Simulation summary

3-atom Mo cluster on bare Ta-terminated θ-TaN(0001), most stable configuration found, no reaction with the surface; DFT-PBEsol (remark: the same calculation in r2SCAN+rVV10 missed its lab check); −E_form per atom of the adsorbed cluster, relative to isolated adatoms (positive = stable) 0.43 eV; binding energy of one atom to the rest of the adsorbed cluster, relative to an isolated adatom (positive if bound) 0.41 eV; E_form per atom (vs. bulk metal) 0.79 eV; mean adsorption energy per atom relative to free atoms (positive = exothermic) 6.33 eV
CoSi2 (space group Fm-3m), Cu on Si's site; optB86b-vdW on r2SCAN geometries (remark: not checked against measurements); E_sol(Cu), μ_Cu = E_bulk(Cu), μ_Si = E_bulk(Si) 1.51 eV